zinc-blende gallium bismuthide, at 2 GPa
functional: DFT (PBE)
density of states within about 0.2 eV of the Fermi level: 0.105 states/eV per atom

intermetallic TiWAl₆ (No. 12), +1.5% uniaxial strain along [010]
functional: DFT (r2SCAN)
lattice constant a: 9.183 Å
lattice constant b: 3.834 Å
lattice constant c: 7.584 Å
density: 5.369 g/cm³
mean distance to the nearest neighbour: 2.693 Å
shortest distance from Ti to its first shell of neighbours: 2.694 Å

copper iron selenide (Cu₅FeSe₆) (No. 156), +3% biaxial strain in the (0001) plane, other dimensions held
functional: DFT (PBEsol)
remark: doubtful
energy relative to the unstrained cell: 12.66 meV/atom

intermetallic Fe₃CoNi₂ (No. 156)
functional: BLYP
density of states within about 0.2 eV of the Fermi level: 1.289 states/eV per atom
spin polarisation near the Fermi level: -0.76 %
largest spin moment on one atom: 2.292 μB

HgZn₃Se₂Te₂ (No. 6)
functional: DFT (PBEsol)
volume: 26.5 Å³ per atom

intermetallic CoPtCu₆ (No. 187)
functional: DFT (PBEsol)
magnetic moment: 0.18 μB per atom

indium antimonide (No. 59), +0.5% biaxial strain in the (100) plane
functional: MACE-MPA-0 (machine-learned potential)
energy relative to the unstrained cell: 0.195 meV/atom
mean in-plane stress, positive in tension: 0.219 GPa

BaHCl (P63/mmc), on the lattice of SrHCl
functional: PET-OMAD-S (machine-learned potential)
remark: without LO-TO splitting
highest zone-center phonon: 1188 cm⁻¹

magnesium zinc oxide (MgZnO₂) (No. 31)
functional: SevenNet-0+D3(BJ) (machine-learned potential)
remark: without LO-TO splitting
highest zone-center phonon: 548 cm⁻¹

GeSi₃ (No. 5), -4.5% biaxial strain in the (001) plane, other dimensions held
functional: Tersoff (force field)
lowest optical phonon at the zone centre (negative if imaginary): 150.1 cm⁻¹

indium gallium aluminum oxide (In₂GaAlO₆) (No. 8), +1.6% uniaxial strain along [010]
functional: DFT (PBE)
longest distance from O to its first shell of neighbours: 2.222 Å
mean transverse strain: -0.443 %

CuAlNBr (No. 160)
functional: PET-OMat-S (machine-learned potential)
shear modulus (Hill average): 18.03 GPa
Young's modulus (Hill average): 47.55 GPa
elastic constant C11: 115.9 GPa
elastic constant C12: 51.12 GPa
elastic constant C13: 13.94 GPa
elastic constant C33: 51.70 GPa

1T-HfS2 (P-3m1)
functional: MACE-MPA-0+D3(BJ) (machine-learned potential)
volume: 21.6 Å³ per atom

gold lead tin phosphide (Au₄PbSnP₄) (No. 38), -0.75% biaxial strain in the (001) plane
functional: DFT (PBE)
lattice constant a: 11.23 Å
lattice constant b: 3.258 Å
lattice constant c: 11.55 Å
density: 9.720 g/cm³
mean distance to the nearest neighbour: 2.405 Å
shortest distance from Pb to its first shell of neighbours: 2.926 Å

CdZnSeTe (No. 156), +2.25% biaxial strain in the (11-20) plane, other dimensions held
functional: hybrid DFT (HSE06)
theoretical smallest direct gap: 1.320 eV

NbSSe, sheet
functional: DFT (PBEsol)
remark: doubtful
work function: 5.85 eV